Calculated properties

monoclinic ordered AlP₀.₂₅As₀.₇₅ (Cm), Cm configuration, 46% heteroatomic pairs by DFT-LDA -> energy difference ΔE with respect to the Cm arrangement having 42% dissimilar-atom pairs -0.508 meV per atom
monoclinic nickel cadmium sulfide Ni₃Cd₃S₄ (Pm) by DFT (PBEsol) -> formation enthalpy -0.35 eV atom⁻¹